DFT results

formula, space group, method, ΔH_f [eV per atom], experimental value
Co8Ni3, No. 12, r²SCAN, 0.0, -
Sc2Mn3RhSi4, No. 115, r²SCAN, -0.7, -
Ba16Zr3Ti12IrO48, No. 160, r²SCAN, -3.3, -
TaMnPt2, No. 123, r²SCAN, -0.7, -
TlIn5Se7, No. 11, r2SCAN+rVV10, -0.7, -
MgSeO4, No. 63, r2SCAN+U+rVV10, -1.7, MgSeO4 (phase not stated): formation enthalpy -968.51 kJ/mol (298 K)
YInO3, Pnma, r²SCAN, -2.8, -
ZnIn2TeS3, No. 156, r2SCAN+rVV10, -0.6, -
AlS, No. 160, r²SCAN, -1.0, -
Ni4Os3, I4/mmm, r²SCAN, 0.2, -
ordered GeTe0.875Se0.125, No. 160, r2SCAN+rVV10, -0.1, -
Mg8Cd7ZnTe4Se12, No. 1, HSEsol, -1.0, -
AgZn18W17N36, P-6m2, r²SCAN, -0.3, -
PrCoGe, No. 129, r²SCAN, -0.6, -
CsCuSe4, No. 19, r2SCAN+rVV10, -0.5, -
Tl2PbZrS4, No. 15, r²SCAN, -1.1, -